First-principles data

With r²SCAN, we obtain for sodium aluminum hydride (NaAlH4) (I41/a) a mean energy to give off all its H2 of 0.62 eV per molecule and a mass that it can give off as H2 of 7.47 %.
Calculations on K2CoH7 (P63mc) (species: H2) with r²SCAN yield a mean energy to give off all its H2 of 0.62 eV per molecule and a mass that it can give off as H2 of 4.89 %.
With r²SCAN, we obtain for NaBe2H5 (P321) a mean energy to give off all its H2 of 0.60 eV per molecule and a mass that it can give off as H2 of 10.94 %.